DFT results

Q: What does LDA give for perovskite BaZrO$_3$ with 6 Ba replaced by Ca in a supercell of 8 formula units (single SQS realization in space group P42mc, no external stress, a ≤ b ≤ c in the pseudocubic frame) (remark: not checked against measurements; the perovskite cell's tilts and polarity may come from its cation order)?
A: The mean octahedron–anion–octahedron bond angle is 149.0 degrees.

Task: estimate the RPBE//r²SCAN+rVV10 result for bis(cyclopentadienyl)ruthenium adsorbed on pristine W(110) (simulation cell cross-section 1.13 nm²) (remark: not checked against measurements; crowded by its periodic images; the adsorbed molecule has a nearly broken bond).
Answer: energy change on adsorption of the intact molecule (negative if bound) -0.36 eV

Q: What does GGA-PBEsol give for polar orthorhombic (Pca21) Hf0.5Zr0.5O2 with La on 6.25% of the cation sites and Ta on 6.25% of the cation sites ((001) film at -2% biaxial strain, one quasi-random Hf14Zr14La2Ta2O64 cell, single domain, axis 1 the long one and 3 along the polarization as counted from fluorite) (remark: not checked against measurements)?
A: The piezoelectric modulus d$_{33}$,f of a laterally clamped film along the surface normal is -2.58 pm/V.

Task: estimate the PBEsol on rescaled r²SCAN geometries result for a neutral vacancy on the Ti sublattice in TiAlN$_2$ (I4$_1$/amd) (reconstructed geometry, one Al leaves its site to form an antisite Al_Ti, μ_Ti = μ(pure Ti)) (remark: not checked against measurements).
Answer: defect formation energy 2.95 eV

Task: estimate the rev-vdW-DF2 result for Ru(PF$_3$)$_5$* → Ru(PF$_3$)$_4$* + PF$_3$* on Ru(0001) precovered with 7.5 O atoms/nm² (cell cross-section 1.59 nm^2) (remark: this method missed its lab check on clean surfaces' barriers; an adsorbed state may be short-lived).
Answer: reverse E$_a$ relative to isolated adsorbed products 2.26 eV

Task: estimate the LDA on r²SCAN+rVV10 geometries result for a substrate-free HfO$_2$ film with a thickness of 6 cation layers, cut parallel to the (001) plane of the polar Pca21 crystal (polar axis [001], (1×2) slab, 2 OH⁻/H⁺ adsorbed on the positive/negative faces and 1 Hf-site Ti per 52 Å² cell, dopants in the first cation layer of the negatively polarized face) (remark: the same calculation in r2SCAN+rVV10 missed its lab check).
Answer: segregation energy relative to the slab center (negative = favorable) -0.593 eV per Ti

Task: estimate the scalar-relativistic PBE0 result for a single gas-phase pair of neutral Fe and La atoms (lowest electronic state found, head-on collision, vs. center-of-mass energy) (remark: not checked against measurements).
Answer: minimum interatomic separation R$_{min}$ in a collision at 1 eV 1.669 Å, minimum interatomic separation R$_{min}$ in a collision at 3 eV 1.588 Å, minimum interatomic separation R$_{min}$ in a collision at 10 eV 1.451 Å, minimum interatomic separation R$_{min}$ in a collision at 30 eV 1.276 Å, minimum interatomic separation R$_{min}$ in a collision at 100 eV 1.054 Å and minimum interatomic separation R$_{min}$ in a collision at 300 eV 0.848 Å

Task: estimate the PBE0-D3(BJ)//ωB97X-D3(BJ) result for the gas-phase formation of Zr(NH$_2$NH)F$_3$ and HF from ZrF$_4$ and N$_2$H$_4$ by protonolysis (remark: the same calculation in ωB97M-V missed its lab check on activation energies; the saddle lies below the separated products).
Answer: enthalpy of activation at 298 K (singlet pathway, from separated reactants) 27.7 kJ/mol